At the r2SCAN meta-GGA level, LiAgVO4 (space group Imma) shows a magnetization M of 0.00 Bohr magnetons per atom. At the r2SCAN+rVV10 level, LiYTe2 (space group R-3m) shows a magnetization M of 0.00 Bohr magnetons per atom. At the r2SCAN meta-GGA level, Th2FeOs3 (space group P63/mmc) shows a magnetization M of 0.00 Bohr magnetons per atom. According to r2SCAN meta-GGA, Li2YBiI6 (space group P21/m) has a magnetization M of 0.00 Bohr magnetons per atom. At the r2SCAN meta-GGA level, AcMn4Sn2 (space group P42/mnm) shows a magnetization M of 0.00 Bohr magnetons per atom. According to r2SCAN+rVV10, Mn3Se2Br2 (space group Imma) has a magnetization M of 0.71 Bohr magnetons per atom. At the r2SCAN+rVV10 level, CsMnFeS3 (space group C2221) shows a magnetization M of 0.00 Bohr magnetons per atom. According to r2SCAN meta-GGA, Zr2BiTe (space group P-6m2) has a magnetization M of 0.17 Bohr magnetons per atom. According to r2SCANh, LuAgS2 (space group I41md) has a magnetization M of 0.00 Bohr magnetons per atom. At the r2SCAN+rVV10 level, Gd2Cu5Ga12 (space group I4/mmm) (remark: the magnetic order is undecided) shows a magnetization M of 0.75 Bohr magnetons per atom. At the HSE06 hybrid DFT level, Ba2LuAlO5 (space group P63/mmc) shows a magnetization M of 0.00 Bohr magnetons per atom. According to r2SCAN meta-GGA, Lu6NiPdSn (space group Immm) has a magnetization M of 0.00 Bohr magnetons per atom. According to DFT (PBE), Rb2FeF6 (space group I4/mmm) has a magnetization M of 0.44 Bohr magnetons per atom. According to r2SCAN meta-GGA, Re2Ni2Ir (space group P21/m) has a magnetization M of 0.00 Bohr magnetons per atom. At the r2SCAN+rVV10 level, TlAlTi2O6 (space group C2/m) shows a magnetization M of 0.00 Bohr magnetons per atom. According to r2SCAN+rVV10, K2MnI4 (space group P21/m) has a magnetization M of 0.00 Bohr magnetons per atom. At the r2SCAN meta-GGA level, YClF2 (space group Cmcm) shows a magnetization M of 0.00 Bohr magnetons per atom. At the r2SCAN+rVV10 level, Ti3Bi (space group P4/mmm) shows a magnetization M of 0.00 Bohr magnetons per atom. According to r2SCAN meta-GGA, Fe3Ni (space group Pm-3m) has a magnetization M of 2.34 Bohr magnetons per atom. At the r2SCAN meta-GGA level, Sr2CoO2(CO3) (space group Ima2) shows a magnetization M of 0.00 Bohr magnetons per atom. At the r2SCAN meta-GGA level, Ni2MnTeO6 (space group R3) shows a magnetization M of 0.00 Bohr magnetons per atom. At the r2SCAN meta-GGA level, K2LiAlH6 (space group R-3m) shows a magnetization M of 0.00 Bohr magnetons per atom. According to r2SCAN meta-GGA, K2NiC2 (space group P-3m1) has a magnetization M of 0.00 Bohr magnetons per atom. At the r2SCAN+rVV10 level, K3Mg2PCl4 (space group R-3m) shows a magnetization M of 0.00 Bohr magnetons per atom. At the r2SCAN meta-GGA level, Ti6CuAgN2 (space group Pmmn) shows a magnetization M of 0.00 Bohr magnetons per atom. According to DFT (PBE), orthorhombic SnSe (space group Pnma) has a magnetization M of 0.00 Bohr magnetons per atom. At the HSEsol level, Cs2RbPtAu (space group P3m1) shows a magnetization M of 0.00 Bohr magnetons per atom. At the r2SCAN meta-GGA level, GdNb2B2H4 (space group Cmmm) shows a magnetization M of 0.00 Bohr magnetons per atom. At the r2SCAN+rVV10 level, CsRbO (space group Pnma) shows a magnetization M of 0.00 Bohr magnetons per atom. According to DFT (PBE), Cs2O (space group I422) has a magnetization M of 0.00 Bohr magnetons per atom. At the r2SCAN meta-GGA level, rock-salt SnTe (space group Fm-3m) shows a magnetization M of 0.00 Bohr magnetons per atom. At the r2SCAN meta-GGA level, Be2SiS4 (space group I-42m) shows a magnetization M of 0.00 Bohr magnetons per atom.